DFT results

| Compound | Space group | System | Functional | Remark | Result |
|---|---|---|---|---|---|
| CuPt-ordered In₂AsSb | R3m | (112̄0) slab, 4.5 Å slab | PBEsol | - | electron affinity 3.71 eV |
| NiAs-type CrTe | P63/mmc | (11-20) surface, 4.0 Å film | r²SCAN | - | highest spin moment of any atom 3.928 μ_B |
| LaYNb2O8 | C2 | Ti substituting for Nb (site 2 of 2), 1 in 4 | PBEsol | - | cell length a 7.095 Å; cell length b 11.17 Å; c lattice constant 5.068 Å; doped-site bond distance d_avg, averaged over the 4 nearest neighbours 1.862 Å; relative change in volume per atom -0.726 % |
| Al₃Co₆TaNiTi | Pmm2 | - | MACE-MPA-0 (machine-learned potential) | doubtful: the cell and its end members may not have kept one structure | energy of mixing ΔE_mix (reference states: Ti₂TaCo₆Al₃ and Ni₂TaCo₆Al₃, both in space group Pmm2) -34.19 meV atom⁻¹ |
| Na₃Sb | Cmcm | bismuth-on-antimony substitution, 1-in-8 doping, with -1.2% equibiaxial strain parallel to (112̄0) | r²SCAN | doubtful: it includes the strain energy of another functional's geometry | ΔE_sub 0.30 eV |
| AlTi | Pmmm | (110) slab, 4.7 Å slab | AM05 | - | E_vac − E_F 3.74 eV |
| corundum-type In2O3 | R-3c | (0001) surface, 4.9 Å film | PBE | doubtful: it includes the strain energy of another functional's geometry | surface energy per unit area 1.14 J/m^2 |
| B20 NiSi | - | copper-on-nickel substitution, 25% Cu doping | r²SCAN | - | density of states N(E) averaged over approximately E_F ± 0.4 eV 0.403 states/eV per atom |